[LAK] ordered In0.8Ga0.2Sb in R3m (remark: doubtful: it includes the strain energy of another functional's geometry): formation energy = -0.3 eV/atom
[PBE] W2MoN3 in P-6m2 (remark: doubtful: it includes the strain energy of another functional's geometry): formation energy = -0.2 eV/atom
[r²SCAN] LaRhGe3 in I4mm, +3% biaxial strain in the (110) plane, other dimensions held: average distance from each atom to its closest neighbor = 2.619 Å, smallest first-neighbour distance of lanthanum = 3.223 Å, maximum first-shell La–neighbour separation r_max = 3.659 Å
[PBEsol] ordered BaHf0.5Zr0.5O3 in P4/mmm: formation energy = -3.4 eV/atom